Within r2SCAN with a full core hole, an O atom (neighbours Ga at 1.97 Å (which has 4 O), Zn at 2.03 Å (5 O), In at 2.09 Å (5 O), In at 2.33 Å (4 O); 2.39 Å from the defect) at an O vacancy (charge 0; the missing O was bonded to 1 In, 2 Ga and 1 Zn; nearest metals In at 1.6 Å, Zn at 2.0 Å, Ga at 2.3 Å, Ga at 2.5 Å and Ga at 2.8 Å) in a-InGaZnO4 (broadening of 1 eV, energy axis shifted so the ZnO peak matches experiment) (remark: not checked against measurements; a learned potential made the glass) is found to have an O K-edge absorption intensity at the top of peak 1 of 3 (as a cross section) of 1.18 Mb, a σ_peak (O K-edge, 2nd of 3 peaks) of 0.56 Mb and an O K-edge XANES peak cross-section (peak 3 of 3) of 0.63 Mb.